Simulation summary

BaSrLaTaO6 in Cm by DFT-r2SCAN (remark: doubtful: the cell and its end members may not have kept one structure) => energy of mixing from Ba2LaTaO6 and Sr2LaTaO6 in the C2/m structure 5.378 meV/atom